Computed values

- Y2Ni3Si5 in Ibam: r²SCAN E$_{f}$ -0.8 eV atom⁻¹
- SrTa2Sb2O9 in Fmm2: r²SCAN E$_{f}$ -2.6 eV atom⁻¹
- cubic InNbO$_{3}$ in Fd-3m: r²SCAN E$_{f}$ -2.3 eV atom⁻¹
- hexagonal Tm$_{10}$In$_{3}$Bi$_{3}$ in P-62m: r²SCAN E$_{f}$ -0.7 eV atom⁻¹
- orthorhombic Sc$_{2}$Sn in Pnma: r²SCAN E$_{f}$ -0.6 eV atom⁻¹
- monoclinic strontium gallate in P2$_{1}$/c: r²SCAN E$_{f}$ -2.5 eV atom⁻¹
- rhombohedral GeSi$_{7}$ in R3m: r²SCAN E$_{f}$ 0.0 eV atom⁻¹
- rhombohedral barium orthoarsenate in R-3m: r²SCAN E$_{f}$ -2.5 eV atom⁻¹ [observed: formation enthalpy = -3421.7 kJ/mol (298.15 K)]
- hexagonal GaTi$_{3}$N$_{2}$ in P6$_{3}$/mmc: r²SCAN E$_{f}$ -1.5 eV atom⁻¹
- cubic Ca$_{3}$AsI$_{3}$ in I4$_{1}$32: r2SCAN+rVV10 E$_{f}$ -1.8 eV atom⁻¹
- orthorhombic Cd$_{4}$TeSe$_{3}$ in Pmm2: r2SCAN+rVV10 E$_{f}$ -0.7 eV atom⁻¹
- spinel zinc indate in Fd-3m: r²SCAN E$_{f}$ -1.8 eV atom⁻¹
- orthorhombic CaO$_{3}$ in Aea2: r2SCAN+rVV10 E$_{f}$ -1.6 eV atom⁻¹
- half-Heusler niobium iron antimonide: r²SCAN E$_{f}$ -0.3 eV atom⁻¹
- tetragonal HfCuGe$_{2}$ in P4/nmm: r²SCAN E$_{f}$ -0.4 eV atom⁻¹
- orthorhombic Zr$_{3}$AlN in Cmcm: r²SCAN E$_{f}$ -1.1 eV atom⁻¹
- cubic Ni$_{7}$Ir in Fm-3m: r²SCAN E$_{f}$ 0.0 eV atom⁻¹
- HfMo in Pm-3m: r²SCAN E$_{f}$ 0.1 eV atom⁻¹
- cubic cesium aluminate in Fd-3m: r²SCAN E$_{f}$ -2.8 eV atom⁻¹
- theta-CuAl2 in I4/mcm: r²SCAN E$_{f}$ -0.2 eV atom⁻¹ [observed: formation enthalpy = -40.2 kJ/mol, or -0.139 eV/atom (θ)]
- Mn4FeGa3 in P-31m: r²SCAN E$_{f}$ -0.2 eV atom⁻¹
- tetragonal dinickel boride in I4/mcm: r²SCAN E$_{f}$ -0.3 eV atom⁻¹ [observed: formation enthalpy = -63.8 kJ/mol, or -0.22 eV/atom (tetragonal, 298 K)]
- orthorhombic Ti3ZnB4 in Pmmm, No. 47: r²SCAN E$_{f}$ -0.9 eV atom⁻¹
- MgTi4N5 in I4/m: r²SCAN E$_{f}$ -1.8 eV atom⁻¹
- tetragonal CaPt$_{4}$Ga$_{2}$ in P4$_{2}$/mnm: r²SCAN E$_{f}$ -0.8 eV atom⁻¹
- L21 Fe$_{2}$MnSi: r²SCAN E$_{f}$ -0.2 eV atom⁻¹
- chalcopyrite GaAlAs2 in I-42d: r2SCAN+rVV10 E$_{f}$ -0.5 eV atom⁻¹
- CaAgSi2 in Cmcm: r²SCAN E$_{f}$ -0.3 eV atom⁻¹
- hexagonal ScAlCO in P6$_{3}$mc: r²SCAN E$_{f}$ -1.9 eV atom⁻¹
- tetragonal magnesium germanium arsenide in I-42d: r2SCAN+rVV10 E$_{f}$ -0.3 eV atom⁻¹
- TiNb3C4 in Cmmm: r²SCAN E$_{f}$ -0.7 eV atom⁻¹
- tetragonal ScCu$_{2}$Zn$_{4}$ in I4/mmm: r²SCAN E$_{f}$ -0.2 eV atom⁻¹